Crystal & Symmetry & Case & Method & Remark & Result \\
\hline
Ni$_3$Si (trinickel silicide) & Pm$\bar{3}$m & S at a vacancy trap on the Si sublattice, S coordinated by 12 Ni & DFT-r2SCAN & not checked against measurements; the small cell strains the interstitial, raising its energy & binding energy of interstitial S to the vacancy (positive if they attract, without zero-point energy) 5.46 eV; binding energy of interstitial S to the vacancy (positive if they attract, with zero-point energy) 5.51 eV \\
Ti2N & P42/mnm & S trapped at a vacancy of Ti, S next to 5 Ti and 4 N & r²SCAN+rVV10 on rescaled r²SCAN geometries & not checked against measurements; the lowest interstitial has a host atom off its site, which may take a high barrier to reach; in the undisturbed crystal it would dissolve less, bind to vacancies more strongly and perhaps move faster & binding energy of interstitial S to the vacancy (positive if they attract, without zero-point energy) 1.44 eV; binding energy of interstitial S to the vacancy (positive if they attract, with zero-point energy from r2SCAN) 1.46 eV \\
ZrN (zirconium nitride) & Fm$\bar{3}$m & S at a vacancy trap on the Zr sublattice, S coordinated by 1 N & PBEsol on rescaled r²SCAN geometries & not checked against measurements; the lowest interstitial has a host atom off its site, which may take a high barrier to reach; in the undisturbed crystal it would dissolve less, bind to vacancies much more strongly and perhaps move faster; the small cell strains the interstitial, raising its energy & binding energy of interstitial S to the vacancy (positive if they attract, without zero-point energy) 2.48 eV; binding energy of interstitial S to the vacancy (positive if they attract, with zero-point energy from r2SCAN) 2.50 eV \\